First-principles data

DD-PBE0 on HSE06 geometries gives a lithium substitutional on aluminum in corundum (Al₂O₃) (charge -1, spin 1/2, about C1 symmetry, nucleus: O with 3 Al at 1.80 to 1.86 Å and 1 Li at 2.23 Å, 2.69 Å from the atom with the most spin) an isotropic ¹⁷O HFCC of -4.41 MHz, a ¹⁷O anisotropic HFCC A_aniso (A∥ = A_iso + 2A_aniso) of -4.20 MHz, an electric quadrupole interaction constant eQV_zz/h of O-17 of 3.67 MHz and a ∫(ρ↑ − ρ↓) dV over the atom's Voronoi cell of 0.021 electrons.
PBEsol ΔSCF on r2SCAN+rVV10 geometries predicts that a Cl atom (in Cl2HSi; bonded to Si, and to Cu of the surface) of reacted SiHCl3 (split into Cl2HSi (on Cu and O) and Cl (on Cu)) on bare Cu₂O(111) surface (coverage 0.81 × 10¹⁴ cm⁻²) (remark: not checked against measurements; another termination may be more stable; the surface is metastable, as it has a lower form; includes a rearrangement of the slab; other products may be lower) has a Cl 2p3/2 core-electron binding energy shift (ΔCEBE) relative to Cl bound to Si in an isolated SiHCl₃ molecule of -0.96 eV.
r2SCAN-D4/SMD//B3LYP-D4 predicts that aqueous H₃PO₄ attack on the Si-O bond of the Si(OH)-O corner site of a Si₄O₆ cage whose remaining corners carry H (model of SiO₂) (plus 3 explicit H2O, etchant conc. 1 M, proceeding associatively) (remark: this method missed its lab check) has a ΔG‡ at 25 °C (maximum rise in G from the reactants or any prior minimum) of 43.2 kJ/mol and a log10 of the pseudo-first-order Eyring rate constant per bond in s⁻¹ at 25 °C and 1 mol/L etchant of 5.2.
r2SCAN + Kubo-Greenwood on PBEsol geometries predicts that randomly distributed Mo_Cu substitutional defects in cubic Cu (Fm-3m, No. 225) (c = 2.9/100 per lattice site, FM starting guess, static ions, averaged over current directions) (remark: over 15% unsure, as the sampled cells differ; this functional tends to overestimate metals' moments; relaxed without spin) has a spin-up residual resistivity (spin parallel to the initial moments) of 80 μΩ·cm and a spin-down residual resistivity (spin antiparallel to the initial moments) of 81 μΩ·cm.
PBEsol on r2SCAN geometries predicts that a single interstitial Ni atom in a-GeSe (total charge +2, E_F halfway between the band edges, sample mean over cells with the metal at each cell's lowest-energy site) (remark: not checked against measurements; a learned potential made the glass) has a formation energy in the Ni-rich limit (bulk Ni reference) of -0.16 eV and an E_sol (ref. free Ni atom) of -5.62 eV.
ωB97M-V//ωB97X-D3(BJ) predicts that the ligand-exchange pathway from NiCl₂ + Ga(CH₃)₃ to Ni(CH₃)Cl + Ga(CH₃)₂Cl in the gas phase (remark: not checked against measurements) has an enthalpy change of the reaction at 298 K of 7.2 kJ/mol, a reaction free energy ΔG at 100 °C and 1 bar of -2.5 kJ/mol, a reaction free energy ΔG at 200 °C and 1 bar of -5.5 kJ/mol, a reaction free energy ΔG at 300 °C and 1 bar of -8.5 kJ/mol and a reaction free energy ΔG at 400 °C and 1 bar of -11.4 kJ/mol.
r2SCAN with half a core hole gives an O atom (neighbours Zn at 1.90 Å (which has 4 O), Zn at 1.92 Å (4 O), Zn at 1.97 Å (4 O), Zn at 2.05 Å (4 O)) in amorphous multicomponent oxide with In, Ga and Zn cations in a mole ratio of 1:1:2 (sample 5, generated by quenching, no defect introduced, smeared by 1 eV, energy axis anchored to the peak position measured for ZnO) (remark: not checked against measurements; a learned potential made the glass) an absolute height of the 1st of 4 peaks in the oxygen K-edge absorption spectrum of 1.05 Mb, a σ_peak (O K-edge, 2nd of 4 peaks) of 1.15 Mb, an O K-edge XANES intensity at the top of peak 3 of 4 (as a cross section) of 0.67 Mb and a σ_peak (O K-edge, peak 4 of 4) of 0.57 Mb.
PBEsol ΔSCF on HSE06 geometries gives an O atom (bonded to 1 H at 0.97 Å, 1 Ga at 1.90 Å and 1 In at 2.21 Å; bonded to the added H; 6.3 Å into the amorphous In3GaZn2O8 from the interface) at W on In's site with added H (charge +4; 4.5 Å into the amorphous In3GaZn2O8 from the interface) in a stack of amorphous HfO2 on amorphous In3GaZn2O8 (remark: atoms' shifts narrowly missed their lab check; one small model of the interface; includes a wider rearrangement of the stack) a core-level shift (CLS) of O 1s from its mean binding energy inside the pristine (defect-free) amorphous In₃GaZn₂O₈ of 2.37 eV, an O 1s initial-state shift with respect to the average binding energy in the interior of the amorphous In₃GaZn₂O₈ without the defect of 1.68 eV and an O 1s final-state shift, referenced to the mean peak position in the interior of the pristine amorphous In₃GaZn₂O₈ of 0.69 eV.
optB88-vdW//rev-vdW-DF2 predicts that the SiH₃OCH(CH₃)₂–TiSi₂(131) adsorption system (Strukturbericht C54 substrate, Si/Ti termination, Miller indices in the a < b < c setting) (remark: the same calculation in rev-vdW-DF2 missed its lab check; some starts fell apart, so it may be short-lived) has an adsorption energy E_ads (negative = bound) of -1.89 eV and a formation energy (gas-phase reference states: CH₄, H₂O, SiH₄, H₂) of -0.52 eV.
DFT-r2SCAN predicts that an O atom (bonded to 1 In and 3 Zn; 3.99 Å from the defect) at interstitial H (charge -1; as H on metal; nearest metals Zn at 1.7 Å, Zn at 1.7 Å, Zn at 2.9 Å, Zn at 3.1 Å and Zn at 3.2 Å) in amorphous In-Zn-O with In:Zn = 1:5 (remark: not checked against measurements; a learned potential made the glass; usually not the lowest form at this charge; without the cell's charged background, about 0.2 eV higher per unit of positive charge; with the core hole its sign may differ) has an initial-state O 1s core-level binding energy shift relative to the O average in the defect-free film of -0.58 eV and an initial-state O 1s core-level shift (CLS) from the same atom's binding energy in the pristine structure of 0.06 eV.
DD-PBE0 on HSE06 geometries predicts that the germanium-lithium pair (Ge_Ga–Li_Ga) in alpha-GaN (charge +1, spin 1, about C1 symmetry, nucleus: Ga with 4 N at 1.92 to 1.96 Å, 1.94 Å from the atom with the most spin) has an e²qQ/h for ⁶⁹Ga of -13.1 MHz and a ∫(ρ↑ − ρ↓) dV over the atom's Voronoi cell of -0.005 electrons.
r2SCAN+rVV10 predicts that the band of the Si-O stretch of OH bonded to Si (mixed with the motion of the slab's own bonds; bend of OH bonded to Si; 5 modes per cell) at the reacting site before the step O-H* + HfCl4 → O-HfCl3* + HCl on amorphous SiO₂ surface with 4.1 OH groups per nm² (slab model with a cell area of 1.5 nm²) (remark: not checked against measurements; one small patch, and a learned potential made the glass) has an I_IR per cell (E ⊥ surface) of 270 km/mol.